## Ti2O(01-11) (P-3m1) grown on InN(10-10) (P63mc)
r2SCAN+rVV10 results
remark: this method failed a lab check: work of separation
work of interfacial separation: 3.22 J m-2

## La(0001) (P63/mmc) grown on CaF2(111) (Fm-3m), lattice match 2
r2SCAN+rVV10 results
remark: this method failed a lab check: work of separation
work of interfacial separation: 0.636 J m-2

## KMgF3(100) (Pm-3m) grown on ScF3(110) (Pm-3m), lattice match 3
r2SCAN+rVV10 results
work of interfacial separation: 0.705 J m-2
minimum interfacial distance: 1.93 angstrom
interface dipole: -1.92 eV

## Fm-3m NbC(100) on P-3m1 PtSe2(0001)
r2SCAN+rVV10 results
work of interfacial separation: 0.954 J m-2
minimum interfacial distance: 2.79 angstrom
work function of the film minus that of the substrate: -1.24 eV

## Ru(0001)/ScPO4(100) interface
r2SCAN+rVV10 results
remark: this method failed a lab check: a work of adhesion's change between two substrates
work of separation (WoS): 0.930 J m-2
interfacial work of adhesion (bounded above by 2γ of the metal): 0.927 J m-2
equilibrium contact angle: 136 °

## Fm-3m RbF(100) on Pmn21 AgCu2PS4(010)
r2SCAN+rVV10 results
work of interfacial separation: 0.257 J m-2
minimum interfacial distance: 2.07 angstrom
interface dipole: -1.85 eV

## NaCl(110) (Fm-3m) grown on BeF2(10-11) (P3121)
r2SCAN+rVV10 results
work of interfacial separation: 0.516 J m-2
minimum interfacial distance: 1.98 angstrom
interface dipole: -0.358 eV

## RbCl(100) (Fm-3m) grown on Ge(100) (Fd-3m)
r2SCAN+rVV10 results
work of interfacial separation: 0.273 J m-2
minimum interfacial distance: 2.49 angstrom
interface dipole: -1.34 eV

## Ag(100) (Fm-3m) grown on Li2S(111) (Fm-3m)
r2SCAN+rVV10 results
remark: this method failed a lab check: work of separation
work of interfacial separation: 0.575 J m-2

## I41/a CaZnF4(112) on P41212 TeO2(110)
r2SCAN+rVV10 results
work of interfacial separation: 0.616 J m-2
minimum interfacial distance: 1.94 angstrom
interface dipole: 1.46 eV

## BeO(10-10) (P63mc) grown on LiI(110) (Fm-3m), lattice match 4
r2SCAN+rVV10 results
work of interfacial separation: 0.707 J m-2
minimum interfacial distance: 1.92 angstrom
interface dipole: -0.708 eV

## W(111) (Im-3m) grown on CoSi2(111) (Fm-3m)
r2SCAN+rVV10 results
work of interfacial separation: 4.26 J m-2
minimum interfacial distance: 2.34 angstrom
work function of the film minus that of the substrate: -0.912 eV

## BaTiO3(100) (Amm2) grown on HfO2(001) (P42/nmc)
r2SCAN+rVV10 results
work of interfacial separation: 1.56 J m-2
minimum interfacial distance: 1.92 angstrom
interface dipole: -0.715 eV

## RuO2(110) (P42/mnm) grown on Er(0001) (P63/mmc), lattice match 2
r2SCAN+rVV10 results
work of interfacial separation: 5.83 J m-2
minimum interfacial distance: 2.08 angstrom
work function of the film minus that of the substrate: 2.09 eV

## ZnP2(001) (P43212) grown on La2O2Se(0001) (P-3m1)
r2SCAN+rVV10 results
work of interfacial separation: 0.837 J m-2
minimum interfacial distance: 1.97 angstrom
interface dipole: 1.26 eV

## Ca(100) (Fm-3m) grown on YNi2(100) (Fd-3m), lattice match 2
r2SCAN+rVV10 results
work of interfacial separation: 1.85 J m-2
minimum interfacial distance: 2.57 angstrom
work function of the film minus that of the substrate: -1.14 eV

## C2/c Pd5B2(100) on F-43m BeTe(110)
r2SCAN+rVV10 results
remark: this method failed a lab check: work of separation
work of interfacial separation: 1.34 J m-2

## RuP2(101) (Pnnm) grown on FeAs2(101) (Pnnm), lattice match 2
r2SCAN+rVV10 results
work of interfacial separation: 3.49 J m-2
minimum interfacial distance: 2.30 angstrom
interface dipole: 0.294 eV

## LiPb(11-20) (R-3m) grown on CaO(100) (Fm-3m)
r2SCAN+rVV10 results
remark: this method failed a lab check: work of separation
work of interfacial separation: 0.700 J m-2

## OsP2(010) (Pnnm) grown on MoSe2(0001) (P63/mmc)
r2SCAN+rVV10 results
work of interfacial separation: 0.418 J m-2
minimum interfacial distance: 3.22 angstrom
interface dipole: 0.124 eV

## Fm-3m NaCl(100) on P4/nmm NdOBr(001)
r2SCAN+rVV10 results
work of interfacial separation: 0.332 J m-2
minimum interfacial distance: 2.91 angstrom
interface dipole: -0.342 eV

## MgS(100) (Fm-3m) grown on GeTe(11-20) (R3m), lattice match 2
r2SCAN+rVV10 results
work of interfacial separation: 0.304 J m-2
minimum interfacial distance: 3.16 angstrom
interface dipole: -0.0395 eV

## Fm-3m Pd(111) on Fm-3m ThN(111)
r2SCAN+rVV10 results
work of interfacial separation: 5.02 J m-2
minimum interfacial distance: 2.59 angstrom
work function of the film minus that of the substrate: 1.62 eV

## Ti(0001) on ThO2(110) (fluorite structure)
r2SCAN+rVV10 results
remark: this method failed a lab check: a work of adhesion's change between two substrates
work of separation (WoS): 1.87 J m-2
interfacial work of adhesion (bounded above by 2γ of the metal): 1.87 J m-2
equilibrium contact angle: 103 °